Calculated properties

## LaCu<sub>4</sub>AsP<sub>2</sub> [P4/nmm], neutral V<sub>La</sub>, 32-atom supercell, elemental reference states
MACE-MPA-0 (machine-learned potential) results
remark: doubtful
formation energy: 3.1 eV

## La2Ni4InGa3 [P-4m2], neutral La interstitial, 30-atom cell, from the pure elements
DFT (PBEsol) results
formation energy: 2.3 eV

## TaMo15 [Pm-3m], neutral Mo vacancy (site 3 of 4), 32-atom cell, Ta-rich
DFT (PBEsol) results
formation energy: 3.4 eV

## SnGeS2Se2 [P3m1], neutral Ge interstitial, 24-atom cell, from the pure elements
r²SCAN+D3(BJ) results
formation energy: -0.2 eV

## CaScSe<sub>2</sub> [P4/nmm], neutral V<sub>Se</sub> (next to 5 Ca and 1 Sc), 32-atom supercell, elemental reference states
WC results
remark: doubtful: it includes the strain energy of another functional's geometry
formation energy: 4.6 eV

## Al<sub>4</sub>PAsSb<sub>2</sub> [R3m], neutral Sb<sub>P</sub>, 32-atom supercell, elemental reference states
r²SCAN+rVV10 results
formation energy: 0.8 eV

## Ti<sub>2</sub>Mo<sub>2</sub>SSe<sub>7</sub> [P3m1], neutral V<sub>Ti</sub> (site 1 of 2), 36-atom supercell, elemental reference states
PET-OMAD-S (machine-learned potential) results
remark: doubtful: it includes the strain energy of another functional's geometry
formation energy: 4.2 eV

## Nb<sub>4</sub>GaS<sub>8</sub> [F-43m], neutral O<sub>i</sub>, 26-atom supercell, elemental reference states
SevenNet-0 (machine-learned potential) results
remark: doubtful
formation energy: -0.8 eV

## In5Ga2AsSb6 [P1], neutral Sb vacancy (site 1 of 6), 28-atom cell, from the pure elements
r²SCAN+D3(BJ)-ATM+SOC results
remark: doubtful: it includes the strain energy of another functional's geometry
formation energy: 3.0 eV

## Ag<sub>5</sub>Cu<sub>6</sub>Al [Cm], neutral V<sub>Cu</sub> (site 5 of 6), 36-atom supercell, elemental reference states
r²SCAN+D3(BJ)-ATM results
formation energy: 0.8 eV

## Pt5NiCu6 [Immm], neutral Ni-on-Pt antisite (site 1 of 3), 36-atom cell, from the pure elements
r2SCAN meta-GGA results
formation energy: 0.4 eV

## Sc<sub>5</sub>Ge<sub>3</sub> [Fmmm], neutral V<sub>Sc</sub> (11-fold site), in the germanium-rich limit, using a cell of 32 atoms
r2SCAN meta-GGA results
formation energy: 0.8 eV

## UIrGa<sub>5</sub> [P4/mmm], neutral V<sub>Ir</sub>, 28-atom supercell, elemental reference states
DFT-LDA results
remark: doubtful: the cells may be in different spin or electronic states, so their differences needn't come from the stated change
formation energy: 2.9 eV

## Ca<sub>3</sub>Ga<sub>4</sub>Al<sub>2</sub> [C2/m], neutral Al<sub>Ca</sub> (13-fold site), 27-atom supercell, elemental reference states
r2SCAN meta-GGA results
formation energy: 2.1 eV

## RbNaIrF<sub>6</sub> [P312], neutral H<sub>i</sub>, 27-atom supercell, elemental reference states
r2SCAN meta-GGA results
formation energy: -0.1 eV

## Y<sub>2</sub>AuZn<sub>5</sub> [P2<sub>1</sub>/m], neutral V<sub>Zn</sub> (5-fold site), 32-atom supercell, elemental reference states
MACE-MPA-0 (machine-learned potential) results
formation energy: 1.0 eV